First-principles data

Task: estimate the DFT (r2SCAN) result for the point defect Be_i in Ta2Zr2C3 [C2/m].
Answer: Be–host binding energy for a single guest atom -1.32 eV, ΔV_rel(Be_i) 4.9 Å3 and total magnetic moment of the cell with one extra Be atom relative to the pristine cell 0.00 μ_B

Task: estimate the DFT (r2SCAN) result for LuCuAl [Imma].
Answer: calculated E_gap 0.00 eV

Task: estimate the r2SCAN+rVV10 result for Al2TeSe [P-6m2].
Answer: bulk elastic modulus 28 GPa

Task: estimate the r2SCAN+rVV10 result for NbLuGe [P4/nmm] (remark: the magnetic order is undecided).
Answer: maximum local magnetic moment 0.18 μ_B, volume magnetization μ0M 0.13 T, Fermi-level spin polarization magnitude 28 % and energy change from FM to the most stable non-FM ordering 2 meV per magnetic atom

Task: estimate the DFT (r2SCAN) result for ordered GaAs0.75P0.25 [P-43m].
Answer: net magnetization 0.00 μ_B/atom

Task: estimate the RPBE result for the (112) face of AlCo4Fe3 [P4/mmm].
Answer: vacuum work function 4.63 eV

Task: estimate the r2SCAN+rVV10 result for BiIn2As [P-4m2].
Answer: formation energy from the elements -0.15 eV per atom

Q: What does DFT-PBEsol give for the (112) face of CoZrP [Pnma] (spin-paired calculation)?
A: The vacuum work function is 4.00 eV.

Q: What does DFT (r2SCAN) give for CuHg2AlSe4 [I-4]?
A: The high-frequency dielectric constant ε∞ (r2SCAN) is 11.64.

Task: estimate the DFT (r2SCAN) result for MnZr8Hf2Sb5 [I422].
Answer: A({001})/A_total from the Wulff construction 2.7 %

Task: estimate the DFT (r2SCAN) result for AlAg3Cu2 [P-62m].
Answer: net magnetization 0.00 μ_B/atom

Task: estimate the DFT (r2SCAN) result for Ga3Ho [P63/mmc].
Answer: formation energy from the elements -0.56 eV per atom